Simulation summary

## Ti3PtO in I4/mcm
hybrid DFT (HSE06) results
density of states within about 0.4 eV of the Fermi level: 0.682 states/eV per atom
elastic constant C11: 206.7 GPa
elastic constant C12: 270.1 GPa
elastic constant C13: 165.3 GPa
elastic constant C33: 285.8 GPa
elastic constant C44: -15.53 GPa

## CHfRu3 in Pm-3m, substitutional zirconium impurity at the hafnium site (ZrHf), 1 out of 8
HSE03 results
density of states within about 0.4 eV of the Fermi level: 0.235 states/eV per atom